1. Rh(111): cyclo[CH(CH3)CH2CH2CH2CH2]* → cyclo[C(CH3)CH2CH2CH2CH2]* + H*: r2SCAN+rVV10//rev-vdW-DF2 (remark: not checked against measurements; the slab's lower magnetic state isn't used) reaction energy relative to isolated adsorbed species, without coadsorbate interactions -0.07 eV
2. fluorinated α-Al2O3 (0001) surface with an F coverage of 10.2 nm⁻², reaction Al* + F* + H(Me2amd)(g) → Al(Me2amd)* + HF(g) (Me2amd = N,N'-dimethylacetamidinate) at a top Al atom (originally bonded to 3 F and 3 O), rebuilt surface geometry, in-plane cell area 1.37 nm²: RPBE//r2SCAN+rVV10 (remark: not checked against measurements; the starting site has a lower form; the surface has many rebuilt forms, and lower ones may exist) ΔE_rxn for the ligand-uptake step -0.11 eV
3. rutile TiO2 supercell (8 formula units) containing 1 interstitial H plus 1 Nd substituting for Ti, most stable configuration found, cell and ions fully relaxed, P1 symmetry, ideal rutile axes (a ≤ b): PBEsol on r2SCAN+rVV10 geometries (remark: not checked against measurements; the rutile cell is partly reconstructed) mean Born effective charge Z*_aa of O -2.68 e, bb component of the Born effective charge tensor averaged over O sites -2.65 e, mean O Born charge Z* parallel to the c axis -3.15 e, mean Born effective charge Z*_aa of H 0.90 e, bb component of the Born effective charge tensor averaged over H sites 0.41 e, mean H Born charge Z* parallel to the c axis 0.31 e
4. (10-10)-plane 180° domain wall of wz-Al0.583In0.417N, zigzag IDB*, single disorder realization, 216 sites: r2SCAN on r2SCAN+rVV10 geometries (remark: not checked against measurements) domain wall energy 246 mJ/m²
5. S in place of one Ru atom 3.0 Å below the Ru(10-10) surface: BEEF-vdW on rescaled rev-vdW-DF2 geometries (remark: the same calculation in rev-vdW-DF2 missed its lab check on pure metals) S-for-Ru substitutional energy with μ(S) = E(H2S, gas) − E(H2, gas) and μ(Ru) = E(solid Ru) per atom 2.00 eV, energy of segregation from the corresponding site 4.6 Å deep to this site (negative if favorable) -0.04 eV
6. Ta2Si [I4/mcm], Ta-Si divacancy: r2SCAN meta-GGA (remark: not checked against measurements) migration volume along c -3.6 Å³, ν* (Vineyard), ∥ c 140 THz, magnitude of the imaginary frequency at the saddle point along c 3.1 THz
7. gaseous CH3Si(O)(CH3)OCH3: ωB97M-V//ωB97X-D3(BJ) (remark: not checked against measurements) adiabatic electron affinity EA_ad 3.08 eV
8. the gas-phase ligand exchange Nb(CH3)3Cl2 + Al(CH3)3 → Nb(CH3)4Cl + Al(CH3)2Cl: ωB97X-D3(BJ) reacting Nb-Cl bond length in reactant 1 2.32 angstrom, Mayer bond order of the reacting Nb-Cl bond in the first reactant 1.15, q_Hirshfeld(Nb) in the first reactant 0.79 e, second reactant's reacting Al–C bond length 1.96 angstrom, Al-C Mayer BO (reacting bond, reactant 2) 1.05, Hirshfeld atomic charge q(Al) in the second reactant 0.59 e
9. wet-etch step in which water, with the help of H3PO4(aq), cleaves the B-O bond of B(OH)2-OSi(OH)3 (model cluster for borosilicate glass), associative pathway, 3 additional explicit waters, etchant concentration 1 mol/L: ωB97M-V/SMD//B3LYP-D4 (remark: this method missed its lab check) in vacuo electronic energy contribution to the free energy of activation at 25 °C -71.4 kJ mol⁻¹, continuum solvation contribution to ΔG‡ at 25 °C 58.1 kJ mol⁻¹, zero-point component ΔE_ZPE of the Gibbs activation energy at 25 °C 7.4 kJ mol⁻¹, ΔH_therm contribution to ΔG‡(25 °C) -4.6 kJ mol⁻¹, contribution of the entropy of activation to ΔG‡ at 25 °C (−TΔS‡) 66.5 kJ mol⁻¹
10. conversion of H2O2 + Sn(OH)2(CH3)(OSn(OH)3) to Sn(OH)3(OOH) + Sn(OH)3(CH3) in water, 1 mol dm⁻³ in pure water, undissociated forms, no explicit solvent: PBE0-D3(BJ)/SMD//B3LYP-D4 (remark: checked against only a few measurements) free-energy change ΔG from reactants to products at 25 °C 15.0 kJ mol⁻¹
11. gas-phase dissociative electron attachment e⁻ + BMe2(NHtBu) → BMe(NHtBu) + CH3⁻: r2SCAN-D4//ωB97X-D3(BJ) (remark: not checked against measurements) thermochemical threshold at 0 K 4.04 eV
12. interstitial H in amorphous Ga-Zn oxide (Ga:Zn = 1:5), charge +1, as a hydroxyl whose O is bonded to Zn at 1.94 Å, Zn at 2.05 Å, Zn at 2.07 Å, with the next O 1.71 Å from H: r2SCAN meta-GGA (remark: a learned potential made the glass; this method's wavenumbers just missed their lab check) harmonic ν(O-H) 2980 cm⁻¹, bond length d(O-H) 1.003 angstrom, Bader charge of H 0.63 e
13. splitting of the silicon–nitrogen bond of Si(OH)2-NH in the Si(OH)2NH(SiH2NH)2 ring, a molecular model of silicon nitride, through H3O⁺-mediated acid hydrolysis in water, 3 additional explicit water molecules, 1 M etchant, associative mechanism, second alternative to the lowest pathway found: LC-ωPBE-D3(BJ)/SMD//B3LYP-D4 (remark: this method missed its lab check; ωB97M-V's Si-N barriers are far below those from measured etch rates) Gibbs free energy barrier at 25 °C (largest rise from the reactants or any preceding minimum) 49.5 kJ mol⁻¹
14. a-In-Ga-O (cation ratio In:Ga = 2:1), In atom (bonded to 4 O; 2.48 Å from the defect) at an O vacancy holding two H (charge +2; as one H on metal and a hydroxyl; the missing O was bonded to 3 In and 1 Ga; nearest metals In at 2.1 Å, Ga at 2.1 Å, In at 2.4 Å, In at 2.6 Å and In at 3.3 Å): r2SCAN meta-GGA (remark: not checked against measurements; a learned potential made the glass; without the cell's charged background, about 0.2 eV higher per unit of positive charge; with the core hole its sign may differ) initial-state ΔBE(In 1s) vs. the In mean in the defect-free film 0.39 eV, initial-state In 1s core-level shift (CLS) from the same atom's binding energy in the pristine structure 0.30 eV
15. free-standing (011) slab of nonpolar orthorhombic (Pbcn) Hf0.5Zr0.5O2 with 5 cation layers, clean slab, Hf and Zr on alternating planes, indexed to a 4.9 × 5.7 × 5.2 Å bulk cell: r2SCAN+rVV10 (remark: not checked against measurements; it may have no barrier to the lower form; only metastable) surface energy per unit area (mean of both faces) 2.03 J m⁻², excess energy over the monoclinic bulk crystal (space group P21/c) 1099.4 meV per cation, energy relative to the most stable structure found for this film 35 meV per cation, magnitude of the vacuum-level offset between the two faces 0.29 eV
16. tetragonal P42/nmc Hf0.5Zr0.5O2 with Ga and Ta substituting 12.5% and 12.5% of the cations, respectively, stress-free, Hf12Zr12Ga4Ta4O64 SQS supercell, one configuration: r2SCAN+rVV10 mean Bader charge on Ga atoms 2.01 e, mean Bader charge on Hf atoms 2.73 e, mean Bader charge on Zr atoms 2.69 e, mean Bader charge on Ta atoms 3.03 e, mean Bader charge on O atoms -1.33 e